Compound  Symmetry  Case  Functional  Remark  Result
pseudomorphic Pt on clean ZrN(100)  -  -  rev-vdW-DF2  the same calculation in r2SCAN+rVV10 missed its lab check on wetting; the program warned about an electronic state; includes a change of the substrate itself  binding energy per atom of the first monolayer against free atoms (positive if bound) 5.15 eV
aqueous [Ge(OH)(H2O)3]⁺  -  seesaw, singlet  B3LYP-D4/C-PCM with no outer waters  -  bond length from Ge to hydroxide 1.835 Å; shortest bond length from Ge to water 2.168 Å; longest bond length from Ge to water 2.410 Å
CaAgBi  P63/mmc  r2SCAN structure  r2SCAN + SOC  without dispersion, so weakly bound layers or chains may lie too far apart; its Fermi surface is small, so slight doping could change this greatly  ballistic conductance per area (across the (0001) plane) 0.0259 ×10¹⁵ S/m²; ballistic conductance per area (across the (10-10) plane) 0.0528 ×10¹⁵ S/m²; ballistic conductance per area (across the (11-20) plane) 0.0539 ×10¹⁵ S/m²; ballistic conductance per area (across the (10-11) plane) 0.0484 ×10¹⁵ S/m²
NbO + O channel of gas-phase NbO2 dissociation  -  -  CCSD(T)//ωB97X-D3(BJ)  not checked against measurements; some of this molecule's thresholds have a large triples correction  bond dissociation energy at 0 K 6.65 eV